Computed values

* FeSi2 [Cmce], -2% biaxial strain in the (010) plane: mTASK (remark: doubtful) mean electron effective mass 4.09 electron masses
* ZrCu4Cd [F-43m]: LDA formation energy -0.2 eV per atom
* MgGeAs2 [I-42d], at 0.5 GPa: vdW-DF2 (remark: doubtful: the gap is so narrow that the bands may be crossed or inverted) calculated smallest direct gap 0.096 eV
* SrSbS4 [P-1]: PBEsol hole mass (harmonic mean over directions) 0.952 m_e
* Ba2MgRhO6 [Fm-3m]: PBEsol (remark: not the ground state) formation energy -2.1 eV per atom
* Zr4TiC4 [I4/m]: PBEsol density of states within about 0.2 eV of the Fermi level 0.297 states/eV per atom
* ordered Hf0.5Ti0.5N [Pmmn]: PET-OMat-S (machine-learned potential) lowest optical phonon at the zone centre (negative if imaginary) 120.1 cm⁻¹
* PdPt3In4 [Im-3m], -0.75% uniaxial strain along [110]: HISS+SOC volume 17 Å³ per atom
* CoNi4Al5 [P3m1], at 8 GPa: SevenNet-0 (machine-learned potential) volume 13 Å³ per atom
* NiCuSn8 [C222]: r2SCAN volume 23 Å³ per atom
* Sb2O5 [Cmmm]: r2SCAN energy relative to the C2/c structure 91.16 meV/atom
* LuNbSe4 [C2/c]: WC calculated band gap 0.0 eV
* Al3In3P2As3Sb [Pmm2]: r2SCAN volume 26 Å³ per atom
* C2H8ClN5O [P-1], -4.5% uniaxial strain along [001]: r²SCAN+D3(BJ) energy relative to the unstrained cell 2.067 meV/atom, uniaxial stress, positive in tension -0.996 GPa
* Ba2SnGeO6 [P4/mmm]: PBEsol (remark: without LO-TO splitting) highest zone-center phonon frequency 689 cm⁻¹
* Hf10Al6N [P-31m]: PET-OMat-S (machine-learned potential) lowest optical phonon at the zone centre (negative if imaginary) -52.48 cm⁻¹
* B2Al5As4Sb3 [R3m]: PET-OMat-S (machine-learned potential) lowest optical phonon at the zone centre (negative if imaginary) 35.96 cm⁻¹
* Mn4Pd3Ni [I4/mmm]: MACE-MPA-0 (machine-learned potential) (remark: doubtful: it relaxed to a cell whose proportions differ from the given one's by over 8%) volume 15 Å³ per atom
* La3AuO6 [P2/m]: SevenNet-0+D3(BJ) (machine-learned potential) shear modulus (Hill average) 41.93 GPa, Young's modulus (Hill average) 111.7 GPa, Poisson's ratio (Hill average) 0.332, longitudinal speed of sound in a polycrystal 4.665 km/s, transverse speed of sound in a polycrystal 2.338 km/s, elastic Debye temperature 314.1 K
* 2H-AlN, +3.38% shear strain between [11-20] and [1-100]: PBEsol hole mass (harmonic mean over directions) 0.692 m_e, energy relative to the unstrained cell 4.479 meV/atom, shear stress 4.036 GPa
* BaLiZnAl [R3m]: SevenNet-0 (machine-learned potential) formation energy -0.2 eV per atom
* AuGe4CdSb4 [P2], at 3 GPa: LDA density of states within about 0.2 eV of the Fermi level 0.417 states/eV per atom
* Ti3S3Se2Te [P3m1], on the lattice of Mo3S3Se2Te: HLE17 density of states within about 0.2 eV of the Fermi level 0.689 states/eV per atom
* Ga2Al2BAs5 [R3m], -3.6% uniaxial strain along [0001]: SevenNet-0 (machine-learned potential) volume 21 Å³ per atom
* W2Mo [Cmcm], +2.4% biaxial strain in the (001) plane: r2SCAN lattice constant a 3.238 Å, lattice constant b 13.74 Å, lattice constant c 4.383 Å, density 15.79 g/cm³, mean distance to the nearest neighbour 2.725 Å, shortest distance from Mo to its first shell of neighbours 2.725 Å
* KClF6 [R-3m]: WC (remark: doubtful) mean electron effective mass 2.05 electron masses
* corundum-type In2O3 [R-3c], -4.5% uniaxial strain along [1-100], other dimensions held: HSE06 calculated smallest direct gap 2.987 eV, hole mass (harmonic mean over directions) 1.271 m_e, energy relative to the unstrained cell 26.85 meV/atom, uniaxial stress, positive in tension -15.02 GPa [lab value: unstrained In2O3 (Ia-3): band gap = 2.6 eV]
* Sr2CrTaO6 [P4/mcc]: GW (G₀W₀@r²SCAN) (remark: not the ground state) onset of strong absorption (10 per μm) 4.336 eV, reflectance at 589 nm 13.66 %, refractive index at 589 nm 2.172, extinction coefficient at 589 nm 0.000, refractive index at 193 nm 2.718, extinction coefficient at 193 nm 0.765
* Hf2ZrCo4Ge2Si2 [Immm]: PET-OMat-S (machine-learned potential) formation energy -0.8 eV per atom
* HfCuSi2 [P4/nmm]: MS0 formation energy -0.3 eV per atom
* NaLi2AcP2 [P-3m1]: r²SCANh calculated smallest direct gap 1.968 eV
* MoCo2B4 [Immm]: PBEsol density of states within about 0.2 eV of the Fermi level 0.261 states/eV per atom